When Y3Mg3Zn8 [Immm, orthorhombic] is calculated with DFT (r2SCAN), the ⟨q_Bader⟩(Y) is 1.60 e, the ⟨q_Bader⟩(Mg) is 1.10 e and the ⟨q_Bader⟩(Zn) is -1.01 e. When HgHI [C2] is calculated with r²SCAN+rVV10, the hole density-of-states effective mass is 11 mₑ, the NV (300 K) is 8.7e+20 cm⁻³ and the energy spacing of the two uppermost valence bands is 0.04 eV. We ran DFT (r2SCAN) on ZrTi2Co [Cmcm, orthorhombic] and found that its reflectance dip wavelength is 410 nm and its reflectivity at the dip is 53 %. We ran DFT (r2SCAN) on Mg2Pd4Cu3 [C2/m] and found that its elastic modulus c44 is 67.2 GPa, its elastic modulus c55 is 38.6 GPa, its elastic modulus c66 is 65.2 GPa, its elastic modulus c15 is 33.1 GPa, its elastic modulus c25 is -3.8 GPa and its elastic modulus c35 is -19.9 GPa. We ran r²SCAN+rVV10 on C13H18O2 [P-1, triclinic] and found that its ⟨q_Bader⟩(C) is 0.15 e, its ⟨q_Bader⟩(H) is 0.02 e and its ⟨q_Bader⟩(O) is -1.19 e. We ran DFT (r2SCAN) on LaAuAl6 [P4/mmm] and found that its absorptive part of the interband relative permittivity at 0.5 eV is 84, its absorptive part of the interband relative permittivity at 0.75 eV is 48, its absorptive part of the interband relative permittivity at 1 eV is 34, its absorptive part of the interband relative permittivity at 1.25 eV is 32, its absorptive part of the interband relative permittivity at 1.5 eV is 27 and its absorptive part of the interband relative permittivity at 2 eV is 23. We ran DFT (r2SCAN) on Ca3Cu2Si4 [C2/m, monoclinic] and found that its average atomic basin volume of calcium from Bader analysis is 14.0 Å^3, its average atomic basin volume of copper from Bader analysis is 20.1 Å^3 and its average atomic basin volume of silicon from Bader analysis is 24.9 Å^3. We ran DFT (r2SCAN) on La2Zn [C2/m, monoclinic] and found that its ε1 at 633 nm is -14 and its absorptive part ε2 of the complex permittivity for 633 nm light is 24. When Hf2NiAu3Al2 [P3m1] is calculated with DFT (r2SCAN), the absorptive part of the interband relative permittivity at 3 eV is 17 and the absorptive part of the interband relative permittivity at 5 eV is 10. When Ni3Cu7 [C2/m, monoclinic] is calculated with DFT (r2SCAN), the dNN(Ni–Cu) is 2.47 Å and the first-neighbor distance r(Cu–Cu) is 2.50 Å. We ran DFT (r2SCAN) on MnCuAl2 [P4/mmm, tetragonal] and found that its absolute value of the nuclear quadrupole coupling constant of copper is 16.8 MHz, its highest NQR transition frequency for Cu is 8.40 MHz, its electric field gradient Vzz at Al is 1.30 ×10²¹ V/m², its (Vxx − Vyy)/Vzz at the Al site is 0.41, its absolute value of the nuclear quadrupole coupling constant of aluminum is 4.61 MHz and its highest NQR transition frequency for Al is 1.34 MHz. When NaGeBr3 [R3c, rhombohedral] is calculated with r²SCAN+rVV10, the atomic volume is 29.6 Å³ per atom.